Simulation summary

CeCoC<sub>2</sub> (Amm2) was studied in r2SCAN, where its formation energy equals -0.31 eV per atom.
Within r2SCAN+rVV10, InSbF<sub>6</sub> (R-3) is found to have a formation energy of -2.43 eV per atom.
Within r2SCAN+U, Ca<sub>2</sub>V<sub>3</sub>O<sub>8</sub> (C2/m) (remark: the magnetic order is undecided) is found to have a total magnetic moment per atom of 0.23 μB per atom.
Within r2SCAN+U, MnSO4 (P-1) is found to have a volumetric mass density of 3.51 g/cm^3 and a formation energy with respect to competing phases of 20 meV per atom. In experiments on MnSO4 (α, Cmcm), the density is 3.46 g/cm³ (X-ray density, from lattice constants).